First-principles data

| Crystal | Symmetry | System | Theory | Remark | Top optical phonon [cm-1] |
|---|---|---|---|---|---|
| WPtAg | P4/nmm, tetragonal | +2.4% (001) biaxial strain, out-of-plane dimension fixed | DFT-r2SCAN | without LO-TO splitting | 206 |
| AlBiO3 | C2/m | +2% biaxial strain in the (001) plane | DFT-HSE06 | without LO-TO splitting | 654 |